Computed values

Task: estimate the PBEsol ΔSCF on r²SCAN+rVV10 geometries result for an N atom (bonded to 2 C and Sn, and to Hf of the surface; one of 2 alike) of intact adsorbed Sn(NMe2)4 on clean m-HfO2(-111) (coverage = 0.76/nm2) (remark: its lab check passed, but had no case like this).
Answer: BE(N 1s) relative to E_vac of the surface prior to adsorption (single-line experimental calibration) 403.34 eV

Q: What does HSE06 ΔSCF on r²SCAN+rVV10 geometries give for a surface O atom (bonded to 3 Al; 2.4 Å below the adsorbate-free surface's top heavy atom) beside reacted HNMe2 (turned into C2H8N (with H from the slab, with no bond to the surface)) on hydroxylated α-Al2O3(0001), with 5.1 terminal OH and 5.1 bridging OH per nm² (coverage 0.73 per nm²) (remark: other products may be lower)?
A: The BE(O 1s) relative to E_vac of the surface prior to adsorption (single-line experimental calibration) is 535.99 eV and the O 1s binding energy shift relative to the substrate peak is -0.49 eV.

Task: estimate the LAK on r²SCAN geometries result for a Ga atom (bonded to 4 O at 1.82 to 1.87 Å) (the 3rd highest in coupling of 3 such) in amorphous In-Ga oxide (In:Ga = 1:5) (defect-free, quenched sample 4) (remark: such values missed their lab check; a learned potential made the glass; the sign means little, as η is near 1).
Answer: ⁷¹Ga quadrupolar coupling constant C_Q -12.4 MHz

Task: estimate the HISS result for the C self-interstitial next to a S substitutional on C in 4H-SiC [P63mc, hexagonal] (at the k site of the C sublattice, magnetization 1 μB (charge state +3) and 0 μB (charge state +2), metastable geometry in charge state +2) (remark: the pair isn't bound at some charges; such values missed their lab check).
Answer: E_em^vert (e⁻ capture, initial q = +3) 1.99 eV, E_abs for electron photoemission to the conduction band from q = +2 (vertical) 3.54 eV, photon energy of vertical emission on hole capture at charge +2, if radiative 0.14 eV and optical ionization energy (vertical) for hole detrapping from charge +3 1.69 eV

Q: What does r²SCAN+rVV10 give for the etch step (*N)Si(OH)3 + H2O(g) + H2O(g) → *NH + H2O(g) + Si(OH)4(g) (H2O breaking the last Si-N back bond, with a second H2O as the proton's relay; once the site has reacted with 2 H2O) on β-Si3N4(0001) surface with 6.0 NH2 groups and 6.0 NH groups per nm² (simulation cell of 1.50 nm²)?
A: The ZPE correction to the activation energy from the adsorbed state is -0.04 eV, the vibrational zero-point correction to the saddle-point energy relative to the infinitely separated reactants is 0.19 eV, the zero-point correction ΔE_ZPE to the adsorption energy of the co-adsorbed reactant pair is 0.23 eV and the zero-point contribution to ΔE_rxn from separated reactants to separated products is 0.04 eV.

Q: What does HISS give for interstitial hydrogen near the interfaces of SiO2 on the polar basal faces of 4H-SiC (depth 3.1 Å in the amorphous SiO2 from interface 2 with the C-face (000-1) 4H-SiC, bonds to 1 O when charged +1, to 1 O when charged -1) (remark: one site in one model; its rebonding leaves an atom further out short of a bond; the H stays a proton, with its electrons on the stack's own atoms; the same calculation in HSE06 missed its lab check)?
A: The effective correlation energy U (negative for negative-U behavior), charge state 0 is 2.09 eV.

Q: What does r2SCAN give for Er on Ti's site in tetragonal BaTiO3 [P4mm] (remark: the perfect host is probably unstable at 0 K)?
A: The nearest-neighbour distance d_NN of Er (neighbour: O), charge +1 is 2.12 Å and the erbium displacement from the lattice site in the +1 charge state is 0.07 Å.

Q: What does RPBE//rev-vdW-DF2 give for the Ta(CH3)3Cl–Cl bond-breaking step Ta(CH3)3Cl2* → Ta(CH3)3Cl* + Cl* on Si-terminated TaSi2(10-12) with 6.5 CH3 nm⁻² preadsorbed (in-plane cell area 1.53 nm²) (remark: the saddle has no imaginary mode on a rigid slab; the surface itself rearranges; the layer rearranges into a higher form than its reference, and a lower one may exist; it binds differently on the clean surface)?
A: The ΔΔE_TS (covered − clean, each vs. gas phase) is 3.40 eV.